When orthorhombic Y3P2Se (Immm) is calculated with r²SCAN, the optical reflectivity R at 450 nm is 30 %, the optical reflectivity R at 550 nm is 26 %, the optical reflectivity R at 633 nm is 22 % and the optical reflectivity R at 650 nm is 20 %.
When Rb3AcNb2O8 (P-3m1) is calculated with r²SCAN, the Eg (r2SCAN, no SOC) is 4.85 eV.
We ran r²SCAN on Ca3Cu4Si2 (C2/m) and found that its color coordinate L* is 80, its a* coordinate in CIELAB color space is -2, its b* (CIELAB color) is 5 and its metric chroma C*ab is 5.
We ran r²SCAN on tetragonal SrCa4Cu2N4 (P4/ncc) and found that its mean atomic volume is 18.4 Å^3/atom.
We ran r²SCAN on cubic Y3Al5S12 (Ia-3d) and found that its bulk modulus B0 is 84 GPa.
We ran r2SCAN+rVV10 shifted to the HSE06 gap on monoclinic K2HoScTe4 (P2/m) and found that its long-wavelength refractive index is 2.58, its ε∞ is 6.63, its real refractive index (589 nm) is 3.00, its birefringence in the long-wavelength limit is 0.220, its refractive-index anisotropy at 589 nm is 0.494 and its optical absorption edge at 1 μm⁻¹ (direct transitions only) is 2.32 eV.
We ran r²SCAN on LaAlGe (P63/mmc) and found that its number of electrons in occupied 4s states per Ge atom is 1.2, its DOS-weighted average of E − EF over occupied Ge 4s states is -9.67 eV, its number of electrons in occupied 4p states per Ge atom is 3.0 and its DOS-weighted average of E − EF over occupied Ge 4p states is -3.37 eV.
When Cs2CdZn2O4 (C2/m) is calculated with HSE06, the computed Eg is 2.80 eV.
When the 119Sn Mössbauer resonance in tetragonal La5SnSe4 (I4/m) is calculated with r2SCAN+rVV10, the Sn Mössbauer shift δ (w.r.t. CaSnO3 or SnO2) is 2.01 mm/s, the quadrupole splitting (QS) at the Sn site is -0.28 mm/s, the EFG Vzz (Sn) is 3.36 ×10²¹ V/m² and the η of the EFG at Sn is 0.00.
We ran r²SCAN on cubic FeCoGaGe (F-43m) and found that its average QTAIM charge of Fe is 0.00 e, its average QTAIM charge of Co is -0.26 e, its average QTAIM charge of Ga is 0.33 e and its average QTAIM charge of Ge is -0.07 e.
We ran r²SCAN on tetragonal SrNiPdGe2 (I-4m2) and found that its average QTAIM charge of Sr is 1.40 e, its average QTAIM charge of Ni is -0.22 e, its average QTAIM charge of Pd is -0.66 e and its average QTAIM charge of Ge is -0.27 e.
When hexagonal LiYbPb (P-6m2) is calculated with r²SCAN, the incompressibility K is 38.4 GPa.